1. surface-bound SiI₃N(CH₃)₂ on silicon-terminated NbSi₂(101̄2): detailed balance with unit sticking on optB88-vdW//rev-vdW-DF2 (remark: the same calculation in rev-vdW-DF2 missed its lab check on binding energies) log10 of the desorption rate constant in s⁻¹ (200 °C) 8.0, log10 of the desorption rate constant in s⁻¹ (300 °C) 9.9, log10 of the desorption rate constant in s⁻¹ (400 °C) 11.2
2. surface-bound MoCl₃ on silicon-terminated Mo₃Si(110): detailed balance with unit sticking on r2SCAN+rVV10//rev-vdW-DF2 (remark: the same calculation in rev-vdW-DF2 missed its lab check on binding energies) log10 of the desorption rate constant in s⁻¹ (200 °C) -22.1, log10 of the desorption rate constant in s⁻¹ (300 °C) -15.1, log10 of the desorption rate constant in s⁻¹ (400 °C) -10.2
3. CpH adsorbed on Si-terminated TaSi2(10-12): detailed balance with unit sticking on optB88-vdW//rev-vdW-DF2 (remark: the same calculation in rev-vdW-DF2 missed its lab check on binding energies) log10 of the desorption rate constant in s⁻¹ (200 °C) 5.9, log10 of the desorption rate constant in s⁻¹ (300 °C) 8.1, log10 of the desorption rate constant in s⁻¹ (400 °C) 9.5
4. MoF4 adsorbed on Mo(321): detailed balance with unit sticking on optB88-vdW//rev-vdW-DF2 (remark: the same calculation in rev-vdW-DF2 missed its lab check on binding energies; some starts fell apart, so it may be short-lived) log10 of the desorption rate constant in s⁻¹ (200 °C) -35.8, log10 of the desorption rate constant in s⁻¹ (300 °C) -26.2, log10 of the desorption rate constant in s⁻¹ (400 °C) -19.5